Formula & System & Functional & Remark & FM slab spin moment difference, coated minus uncoated [μB per molecule] \\
\hline
pristine Ni(111) & ordered monolayer of the thiol C12H23F3S (R-SH → RS* + ½ H2, R = 12,12,12-trifluorododecyl), 3.21 molecules/nm², 1 per cell & optB88-vdW on rev-vdW-DF2 geometries & not checked against measurements; uncertain by about 0.2 μB & -0.7 \\
pristine Co(0001) & ordered monolayer of the thiol C11H22S (R-SH → RS* + ½ H2, R = undec-10-enyl), 3.81 molecules/nm², 1 per cell & optB88-vdW on rev-vdW-DF2 geometries & not checked against measurements; uncertain by about 0.2 μB & -0.5 \\